Within r²SCAN, Ba₃Sc₄O₉ (R3̄) is found to have a volume per atom of 14 Å³/atom. Within HSE06, TaVSi2Sb2 (P4mm) is found to have a B0 of 151 GPa. Within HSE06, InGaAlN₃ (P3m1) is found to have a calculated minimum direct energy gap of 1.976 eV. Within PBEsol, CaMoAsO₆ (P312) (keeping the BaMoAsO₆ lattice) is found to have a density of electronic states g(E) within roughly 0.2 eV on either side of the Fermi level of 0.345 states/eV per atom. Within HSE06, Sr6PbO8 (Fm-3m) is found to have a calculated bandgap energy of 2.9 eV. Within SevenNet-0 (machine-learned potential), Mg₂Zr₃O₈ (C2/m) is found to have a B0 of 110 GPa. Within LDA, VRh (Pm3̄m) is found to have a density of electronic states g(E) within roughly 0.2 eV on either side of the Fermi level of 1.722 states/eV per atom, an average vF of 2.934 10⁵ m/s, a spin polarization near the Fermi level of 30.60 % and a largest atomic spin magnetic moment of 1.038 μB. Within PBEsol, Al2SSeTe (Cm) is found to have a hole conductivity effective mass (directional harmonic mean) of 0.679 mₑ, a Hill-averaged shear modulus GH of 17.79 GPa, an E_Hill of 44.19 GPa, a Poisson's ratio νH in the Hill approximation of 0.242 and a longitudinal acoustic velocity (polycrystalline average) of 3.730 km s⁻¹.